Simulation summary

Crystal, Symmetry, System, Functional, Remark, Calculated band gap [eV]
ordered Hg0.5Mg0.5Te, R3m, -, r²SCAN, doubtful, 0.6
CoIn2, I4/mcm, -, HSE06, -, 0.0
AlLuMgO4, R3m, -, PBEsol, -, 3.6
PtNiV3, Cmcm, -, SOGGA, -, 0.0
Mg2NiPdO6, R3, -, LDA+U, -, 1.2
Mo3S2SeTe3, Cm, "2D sheet, 2 layers thick", r²SCAN+rVV10, -, 0.8
Zr2Hf3C2N3 (110), I4mm, 9.1 Å thick layer, r²SCAN+SOC, -, 0.0
Cu2SiS2Se, Imm2, -, r²SCAN, -, 0.5
HfPd2Cu, P4/mmm, "(110) surface, 4.7 Å film", HSE06, -, 0.0
V2AgGa, P21/m, -, PBEsol, -, 0.0
IrFe5 (100), Cmmm, 8.1 Å thick layer, HISS, -, 0.0
Tl3Sr, -, "slab cut parallel to the (111) plane, thickness ~8 Å, Ca replacing the outermost Sr atoms", HSEsol, -, 0.0
V3Se4 (010), C2/m, 8.3 Å thick layer, HSE06, not the ground state, 0.0
Rh2CoCu2Al5, Amm2, "(010) surface, 6.3 Å film", PBEsol, -, 0.0
AlPdMgBa, R3m, -, HSE06, -, 0.0
In2ScSe4, R-3m, -, HSE06+D3(BJ), -, 0.0